When a two-dimensional crystal of InSbSe3 in Cmc2_1 (2 layers) is calculated with rVV10, the IP is 5.47 eV.

When Ag on the Cu site in Au5CuBi in P4/mmm (1 in 4) is calculated with r²SCAN+rVV10, the substitutional energy is -0.09 eV.

We ran DFT (PBEsol) on P on the N site (site 3 of 3) in Hf3Zr2TiN6 in P-3m1 (1 in 24) and found that its substitutional energy is 2.96 eV.

We ran HSE12 on a thin film exposing the (100) face of Hf2In5 (about 10 Å thick, with Mg for the outermost In) and found that its calculated energy band gap is 0.00 eV.

We ran DFT (PBEsol) on a (001)-oriented LiTiSi2O6 pyroxene surface (7.4 Å film) (remark: doubtful) and found that its IP is 5.16 eV.

We ran r2SCAN meta-GGA on a (10-11) film of Fe3Ga2 (about 8 Å thick, with Ru for the outermost Fe) (remark: doubtful) and found that its E_vac − EF is 4.51 eV.

We ran HSE06 hybrid DFT on Ni substituting for Mn in CaMn4Al8 in I4/mmm (25% Ni) and found that its D(E) averaged from about 0.4 eV below to about 0.4 eV above EF is 0.327 states/eV per atom, its spin polarization P close to the Fermi level is -33.63 %, its cell spin magnetic moment is 11.12 μB and its largest atomic spin magnetic moment is 3.911 μB.

When a (100)-oriented Rb2NiSb2 surface in Cmcm (11.0 Å film) is calculated with r2SCAN meta-GGA, the surface energy per unit area is 0.29 J/m2.

When a neutral vacancy on the Pt sublattice (3-fold site) in Pt2S3 in R-3m (40-atom cell, Pt-rich) is calculated with r²SCAN+rVV10, the formation energy is 2.59 eV.

When neutral Ga on the As site in Ga4NP2As in P3m1 (32-atom cell) is calculated with r2SCAN meta-GGA, the D(E) averaged from about 0.4 eV below to about 0.4 eV above EF is 0.066 states/eV per atom.

When a thin film exposing the (11-20) face of LaAgPb (about 7 Å thick, with Cu for the outermost Ag) is calculated with r2SCAN meta-GGA, the E_vac − EF is 3.75 eV.

When a (11-20)-oriented VCoSi surface in P6_3mc (5.8 Å film) is calculated with r2SCAN meta-GGA, the ⟨dNN⟩ is 2.279 Å, the separation of the film's two opposite outermost atomic planes is 4.075 Å and the shortest interatomic contact is 2.255 Å.

When Cu substituting for Ni in Y3NiAl3 in P-1 (1 in 4) is calculated with DFT-LDA (remark: doubtful: it includes the strain energy of another functional's geometry), the substitutional energy is 0.61 eV.

When Te on the Sb site in ordered ScAs0.5Sb0.5 in R-3m (1 in 7) is calculated with HSE06 hybrid DFT, the D(E) averaged from about 0.4 eV below to about 0.4 eV above EF is 0.140 states/eV per atom.

We ran r2SCAN meta-GGA on NiAuSn6 in R-3 and found that its a-axis length is 6.422 Å, its c-axis lattice parameter is 16.12 Å, its ρ is 8.377 g/cc, its ⟨dNN⟩ is 2.569 Å and its shortest interatomic contact is 2.532 Å.

When K2TiBr4I2 in C2/m is calculated with HSE06 hybrid DFT, the calculated largest Eg near the Fermi energy is 2.439 eV and the calculated electronic gap between occupied and empty levels is 2.439 eV.

When Y5N in R-3m is calculated with WC, the volume is 25.6 Å³ per atom.

We ran DFT (PBEsol) on a neutral vacancy on the Te sublattice (site 3 of 3) in Pb5CdSe3Te3 in Pmm2 (24-atom cell, from the pure elements) and found that its formation energy is 1.95 eV.

We ran r2SCAN meta-GGA on In substituting for Al (site 3 of 4) in GaAl4P2As3 in Cm (1 in 12) and found that its substitutional energy is 0.65 eV.

We ran r2SCAN meta-GGA on a neutral vacancy on the Cd sublattice (site 4 of 5) in Cd5ZnS6 in Pm (24-atom cell, from the pure elements) and found that its formation energy is 4.47 eV.

When Mn on the Cu site in Cu2ZnSnS4 in I-42m (25% Mn) is calculated with HSE06 hybrid DFT (remark: doubtful: the moment doesn't fit the electron count, so bands are partly filled on this k-mesh), the calculated largest Eg near the Fermi energy is 0.641 eV, the calculated electronic gap between occupied and empty levels is 0.000 eV, the cell spin magnetic moment is 4.75 μB and the largest atomic spin magnetic moment is 4.415 μB.

We ran HSE06 hybrid DFT on a (100)-oriented Ni2ZrGe2 surface in P4/nmm (5.7 Å film) (remark: doubtful: it includes the strain energy of another functional's geometry) and found that its surface energy per unit area is 1.67 J/m2.

When the (100) surface of Fe2Ir in C2/m (12.5 Å film) is calculated with BEEF-vdW (remark: doubtful: it includes the strain energy of another functional's geometry), the surface energy per unit area is 2.61 J/m2.

We ran r2SCAN meta-GGA on cubic perovskite CsCaH3 and found that its compression modulus is 25 GPa.

When the (11-20) surface of BaLaTe2 in R-3m (4.6 Å film) is calculated with r2SCAN meta-GGA, the E_vac − EF is 2.36 eV.

We ran r²SCAN+D3(BJ)-ATM on a neutral Sc vacancy (11-fold site) in Sc5Ge3 in Fmmm (32-atom cell) and found that its D(E) averaged from about 0.4 eV below to about 0.4 eV above EF is 0.842 states/eV per atom.

We ran HSE06 hybrid DFT on Zn on the Ga site (next to 8 Ga and 4 Mn) in Mn2Ga3 in P4/m (1 in 18) (remark: doubtful: it includes the strain energy of another functional's geometry) and found that its substitutional energy is -0.10 eV.

When a (10-10)-oriented Y3Au2Ag3 surface in P-62m (12.8 Å film) is calculated with HSE06 hybrid DFT (remark: doubtful: it includes the strain energy of another functional's geometry), the surface energy per unit area is 1.38 J/m2.

We ran DFT (PBEsol) on Nb on the Ge site in ilmenite-type ZnGeO3 in R-3 (7.14% Nb) (remark: doubtful) and found that its cell spin magnetic moment is 0.481 μB and its largest atomic spin magnetic moment is 0.214 μB.

When the (100) surface of VNi3 in Pmmn (8.1 Å film) is calculated with r2SCAN meta-GGA, the surface energy per unit area is 2.47 J/m2.

When a neutral W interstitial in V2WMoS8 in P-6m2 (36-atom cell) is calculated with r²SCAN+D3(BJ)-ATM, the D(E) averaged from about 0.4 eV below to about 0.4 eV above EF is 0.257 states/eV per atom, the spin polarization P close to the Fermi level is -21.27 %, the cell spin magnetic moment is 2.81 μB and the largest atomic spin magnetic moment is 0.908 μB.

We ran MS2 on ordered CaHf0.5Zr1.5Ir2 in C222 (remark: doubtful: it includes the strain energy of another functional's geometry) and found that its formation energy referenced to the I4/mmm phases of CaHf2Ir2 and CaZr2Ir2 is 1.097 meV atom⁻¹.